Computed values

## InCrO3 (Pnma)
DFT-PBE results
net magnetization: 0.00 μB per atom

## K4Cr3F12 (P4/mmm)
DFT-PBE results
ΔEf: -2.70 eV per atom

## CoMnF6 (P2/c)
r2SCAN+U results
maximum spin polarization of the current over all directions: 0.0 %
largest altermagnetic band splitting: 0.00 eV
average altermagnetic spin splitting: 0.000 eV
energy of the lowest non-altermagnetic order relative to the lowest altermagnetic order: -8.2 meV per magnetic atom

## Mn2TiO6 (P1)
r2SCAN+rVV10 results
ΔEf: -2.47 eV per atom